Calculations on the reaction NH2* + tBuCOOH → O2CtBu* + NH3 (tBuCOOH = pivalic acid) on amorphous Si3N4 surface with 4.3 NH2 nm⁻² and 4.3 NH nm⁻² (cell footprint 1.16 nm², gas pressure set to 10 Pa) with transition-state theory on optB88-vdW//r2SCAN+rVV10 (remark: r2SCAN+rVV10 missed its lab check on sticking probabilities; its edge-sharing tetrahedra may be unusually reactive; one patch of a glass that a learned potential made; the slab has a lower form) yield an Arrhenius activation energy of the reaction from the adsorbed state at 250 °C of 0.79 eV, a log10 of the surface reaction rate constant relative to the adsorbed state, k in s⁻¹, T = 250 °C of 5.5, a log10 of the rate constant of the reverse reaction in s⁻¹ at 250 °C of 6.7 and a lg of the reactive collision probability at the surface at 250 °C of -2.0.